First-principles data

Crystal & Space group & System & Theory & Remark & Specific surface energy [J/m^2] \\
\hline
iridium (Ir) & Fm-3m, no. 225 & (5 5 -1) surface plane, off-cut from (110), not reconstructed & DFT-PBEsol & not checked against measurements & 3.24 \\